Calculated properties

| formula | symmetry | case | theory | electronic density of states near the Fermi level (within about 0.4 eV) [states/eV per atom] | largest local magnetic moment (spin contribution) [μB] | relative energy ΔE (FM start = 0) [meV per Fe atom] |
|---|---|---|---|---|---|---|
| FePtPd2 | P3m1, no. 156 | ↑↑↓↓ | optB86b-vdW | 1.160 | 2.852 | 169.8 |